Computed values

formula	space group	system	theory	remark	result
ferroelectric orthorhombic HfO2	-	point defect Ta_Hf, charge 0, spin 1/2, about C1 symmetry, nucleus: O with 2 Hf at 2.04 to 2.15 Å and 1 Ta at 2.10 Å, 2.1 Å from the atom with the most spin	PBEsol on HSE06 geometries	the electron may be partly the host's own	isotropic ¹⁷O HFCC 3.65 MHz; anisotropic ¹⁷O hyperfine coupling constant b (A∥ = a + 2b) -1.58 MHz; ¹⁷O C_Q 1.96 MHz; Voronoi spin population of the atom 0.024 electrons
HfSiO4	I41/amd	Cu on Hf's site, charge 0, spin 3/2, about Cs symmetry, nucleus: O with 1 Si at 1.62 Å, 1 Cu at 2.18 Å and 1 Hf at 2.21 Å, 2.18 Å from the atom with the most spin, mean of 2 alike	HSE06	a lower, rearranged state exists; the ground state is unsure	isotropic ¹⁷O HFCC -16.8 MHz; anisotropic ¹⁷O hyperfine coupling constant b (A∥ = a + 2b) -3.72 MHz; ¹⁷O C_Q 3.87 MHz; η 0.84; Voronoi spin population of the atom 0.070 electrons; atomic s spin population ρ_s (PAW sphere) 0.007 electrons
ordered Hf0.5Zr0.5O2	Pc	(Y_Zr–V_O) defect complex, polar orthorhombic phase, Hf and Zr in alternate (001) planes, charge +2, spin 1/2, on the O site with 1 Hf and 2 Zr at a mean 2.11 Å, about C1 symmetry, nucleus: O with 2 Hf at 2.03 to 2.19 Å and 1 Zr at 2.15 Å, 4.97 Å from the atom with the most spin	r²SCAN on HSE06 geometries	in a test radical the isotropic part was over 25% off the all-electron value	isotropic ¹⁷O HFCC -5.82 MHz; anisotropic ¹⁷O hyperfine coupling constant b (A∥ = a + 2b) -5.59 MHz
monoclinic Ga2O3	-	(Zr_Ga–O_i) defect complex, charge 0, spin 1/2, on the Ga site with 6 O at a mean 2.00 Å, about C1 symmetry, nucleus: O with 2 Ga at 1.86 to 1.92 Å, 1 O at 2.05 Å and 1 Zr at 2.06 Å, 2.05 Å from the atom with the most spin	r²SCAN on HSE06 geometries	this charge is never the stable one; in a test radical the isotropic part was over 25% off the all-electron value	isotropic ¹⁷O HFCC -59.6 MHz; anisotropic ¹⁷O hyperfine coupling constant b (A∥ = a + 2b) -47.2 MHz
rutile GeO2	P42/mnm	(Ga_Ge–Si_Ge) defect complex, charge +1, spin 1, about Cs symmetry, nucleus: O with 1 Si at 1.83 Å and 2 Ge at 1.92 Å, 4.86 Å from the atom with the most spin, mean of 2 alike	DD-PBE0 on HSE06 geometries	-	isotropic ¹⁷O HFCC -5.16 MHz; anisotropic ¹⁷O hyperfine coupling constant b (A∥ = a + 2b) -5.19 MHz; ¹⁷O C_Q 7.22 MHz; Voronoi spin population of the atom 0.057 electrons
wurtzite ZnO	-	(Ag_Zn–V_Zn) defect complex, charge -2, spin 1/2, about Cs symmetry, nucleus: O with 3 Zn at 1.92 to 1.97 Å and 1 Ag at 2.07 Å, 2.07 Å from the atom with the most spin	HSE06	-	isotropic ¹⁷O HFCC -13.4 MHz; anisotropic ¹⁷O hyperfine coupling constant b (A∥ = a + 2b) -12.6 MHz; ¹⁷O C_Q -0.91 MHz; η 0.02; Voronoi spin population of the atom 0.072 electrons; atomic s spin population ρ_s (PAW sphere) 0.002 electrons
θ-Al2O3	C2/m	(N_O–V_O) defect complex, charge 0, spin 1/2, on the O site with 3 Al at a mean 1.83 Å and the O site with 4 Al at a mean 1.93 Å, about Cs symmetry, nucleus: O with 3 Al at 1.76 to 1.89 Å, 3.43 Å from the atom with the most spin, mean of 2 alike	HSE06	this charge is never the stable one	isotropic ¹⁷O HFCC -11.0 MHz; anisotropic ¹⁷O hyperfine coupling constant b (A∥ = a + 2b) -2.04 MHz; ¹⁷O C_Q 3.56 MHz; η 0.10; Voronoi spin population of the atom 0.018 electrons; atomic s spin population ρ_s (PAW sphere) 0.001 electrons
Si2N2O	Cmc21	Bi on Si's site, charge 0, spin 1/2, about C1 symmetry, nucleus: O with 1 Si at 1.63 Å and 1 Bi at 2.10 Å, with the most spin	DD-PBE0 on HSE06 geometries	-	isotropic ¹⁷O HFCC -94.3 MHz; anisotropic ¹⁷O hyperfine coupling constant b (A∥ = a + 2b) -53.8 MHz; Voronoi spin population of the atom 0.298 electrons